DFT results

nickel impurity at the CSL Σ9 (221)[11̄0] symmetric tilt boundary in fcc silver, lowest-energy site, one solute atom per 0.76 nm²
functional: DFT-r2SCAN
d_min(Ni-Ag) at the Ni solute: 2.58 Å
Bader charge of the Ni solute: 0.02 e
Hirshfeld magnetic moment of the Ni solute: 0.00 μB
Voronoi atomic volume of segregated Ni: 15.8 Å3